First-principles data

Formula, Space group, Case, Method, Remark, Result
chalcopyrite MgSiAs2, I-42d, C on As's site, r2SCAN with HSE06 band edges, further charges may be stable, unpaired electron count at charge 0 1; unpaired electron count at charge -1 0.00
wurtzite aluminum nitride, -, Ge replacing Al adjacent to Ge replacing Al, HSE06 hybrid DFT, -, metastable (+/2+) defect level above the top of the valence band 4.58 eV; metastable (+/2+) defect level below the bottom of the conduction band 1.02 eV; metastable (0/+) defect level above the top of the valence band 3.68 eV; metastable (0/+) defect level below the bottom of the conduction band 1.92 eV; metastable (−/0) defect level above the top of the valence band 5.40 eV; metastable (−/0) defect level below the bottom of the conduction band 0.20 eV
AsCd2Cl2, "P21/c, No. 14", small electron polaron, r2SCAN+rVV10, no self-trapped carrier was found, self-trapping energy 0.00 eV
Cu2GeS2Se2Zn, "Fmm2, No. 42", "(0 1 0) facet, outermost layer ZnGeS2, subsurface Cu2Se2, from the bulk band edges", r2SCAN meta-GGA, -, valence band maximum below the vacuum level 5.39 eV